SnSeS in P3m1
functional: MACE-MPA-0 (machine-learned potential)
remark: doubtful: it includes the strain energy of another functional's geometry
ΔH$_{f}$: -0.4 eV per atom

ZrSnPt$_{3}$Se$_{10}$ in P3m1
functional: HSE06+D3(BJ)
ΔH$_{f}$: -0.7 eV per atom